First-principles data

Within hybrid DFT (HSE06), the Fe interstitial (Fe_{i}) in beta-Si3N4 (total spin moment of 4 μB in the +2 charge state and 3 μB in the +1 charge state) (remark: such barriers missed their lab check, and real ones can be far lower) is found to have a classical thermal barrier for hole capture from the 1D configuration-coordinate model, starting charge state +1 of 0.29 eV and a hole capture barrier from Marcus theory (initial charge state +1) of 0.30 eV. Within HISS, the F-H pair (F_{O}–H_{i}) in monoclinic HfO2 (O site with Hf coordination number 3 and average bond distance 2.08 Å, supercell moment 0 μB for charge +2, 1 μB for charge +1) (remark: one charge is never the lowest (negative U); the pair isn't bound at some charges; from an extrapolated curve; such barriers missed their lab check, and real ones can be far lower) is found to have a classical electron-capture energy barrier from the crossing of the configuration-coordinate curves, initial charge +2 of 0.07 eV and an activation barrier for capture of an electron at charge +2, Marcus model of 0.08 eV. Within HISS, Pd on Ga's site in wurtzite GaN (P63mc) (net spin 3 μB at charge 0 and 2 μB at charge -1) (remark: from an extrapolated curve; such barriers missed their lab check, and real ones can be far lower) is found to have a classical electron-capture energy barrier from the crossing of the configuration-coordinate curves, initial charge 0 of 0.84 eV. A substitutional Ni impurity at the Ga site (NiGa) in monoclinic Ga2O3 (Ga site with O coordination number 6 and average bond distance 2.00 Å, supercell moment 0 μB for charge +1, 1 μB for charge 0) was studied in hybrid DFT (HSE06) (remark: the host also self-traps holes; such barriers missed their lab check, and real ones can be far lower), where its classical thermal barrier for hole capture from the 1D configuration-coordinate model, starting charge state 0 equals 0.00 eV and its hole capture barrier from Marcus theory (initial charge state 0) equals 0.00 eV. Within HISS, a substitutional Au impurity at the In site (AuIn) in zincblende InP (F-43m) (total spin moment of 2 μB in the 0 charge state and 1 μB in the -1 charge state) (remark: the spin is unsure; from an extrapolated curve; such barriers missed their lab check, and real ones can be far lower) is found to have a classical electron-capture energy barrier from the crossing of the configuration-coordinate curves, initial charge 0 of 1.40 eV and a classical thermal barrier for hole capture from the 1D configuration-coordinate model, starting charge state -1 of 0.27 eV. Within hybrid DFT (HSE06), Mn on Ge's site in diamond-cubic Ge (Fd-3m) (net spin 3 μB at charge 0 and 4 μB at charge -1) (remark: may be a broken-symmetry spin state; from an extrapolated curve; such barriers missed their lab check, and real ones can be far lower) is found to have a classical electron-capture energy barrier from the crossing of the configuration-coordinate curves, initial charge 0 of 1.28 eV and a classical thermal barrier for hole capture from the 1D configuration-coordinate model, starting charge state -1 of 0.24 eV. Within hybrid DFT (HSE06), a substitutional Bi impurity at the Si site (BiSi) in alpha-quartz SiO2 (P3_221) (total spin moment of 1 μB in the 0 charge state and 0 μB in the -1 charge state) (remark: one vibration describes it poorly; such barriers missed their lab check, and real ones can be far lower) is found to have a classical thermal barrier for hole capture from the 1D configuration-coordinate model, starting charge state -1 of 2.28 eV and a hole capture barrier from Marcus theory (initial charge state -1) of 0.72 eV. Within hybrid DFT (HSE06), Au on Si's site next to Sb on Si's site in diamond cubic Si (Fd-3m) (net spin 1 μB at charge +1 and 2 μB at charge 0) (remark: the spin is unsure; such barriers missed their lab check, and real ones can be far lower) is found to have a classical electron-capture energy barrier from the crossing of the configuration-coordinate curves, initial charge +1 of 1.24 eV, an activation barrier for capture of an electron at charge +1, Marcus model of 1.12 eV and a hole capture barrier from Marcus theory (initial charge state 0) of 0.06 eV. The Mo interstitial (Mo_{i}) in 4H-SiC (P6_3mc) (total spin moment of 3 μB in the +3 charge state and 2 μB in the +2 charge state) was studied in hybrid DFT (HSE06) (remark: the spin is unsure; such barriers missed their lab check, and real ones can be far lower), where its classical thermal barrier for hole capture from the 1D configuration-coordinate model, starting charge state +2 equals 0.00 eV and its hole capture barrier from Marcus theory (initial charge state +2) equals 0.00 eV. A N antisite on the Al site (NAl) in wurtzite AlN (P6_3mc) (total spin moment of 1 μB in the +1 charge state and 0 μB in the 0 charge state) was studied in HISS (remark: from an extrapolated curve; such barriers missed their lab check, and real ones can be far lower), where its classical thermal barrier for hole capture from the 1D configuration-coordinate model, starting charge state 0 equals 0.19 eV. The Si-vacancy pair (SiGa–VO) in Ga1 In1 O4 Zn1 (P2/m) (cations ordered, O site, first shell of 1 Ga + 3 In with mean distance 2.15 Å, m_tot = 1 μB at q = +2 and 0 μB at q = +1, metastable (not lowest-energy) state at q = +1) was studied in hybrid DFT (HSE06) (remark: one charge is never the lowest (negative U); the pair isn't bound at some charges; such barriers missed their lab check, and real ones can be far lower), where its classical thermal barrier for hole capture from the 1D configuration-coordinate model, starting charge state +1 equals 0.74 eV. Within HISS, a vacant Al site (VAl) in corundum (Al2O3) (total spin moment of 1 μB in the -2 charge state and 0 μB in the -3 charge state) (remark: the carrier changes its orbital on the way; from an extrapolated curve; such barriers missed their lab check, and real ones can be far lower) is found to have a classical thermal barrier for hole capture from the 1D configuration-coordinate model, starting charge state -3 of 0.12 eV. The vacancy-F pair (Va_{Si}–F_{i}) in zincblende SiGe (atomically ordered alloy, net magnetization 2 μB/cell (q = -1), 1 μB/cell (q = -2)) was studied in hybrid DFT (HSE06) (remark: the same atoms are lower as another defect; the spin is unsure; such barriers missed their lab check, and real ones can be far lower), where its classical electron-capture energy barrier from the crossing of the configuration-coordinate curves, initial charge -1 equals 0.01 eV, its activation barrier for capture of an electron at charge -1, Marcus model equals 0.01 eV and its hole capture barrier from Marcus theory (initial charge state -2) equals 1.20 eV.